DFT results

compound & space group & method & net spin moment [μB per atom] \\
\hline
IrRh₂Sr₂ & Immm, orthorhombic & DFT-r2SCAN & 0.00 \\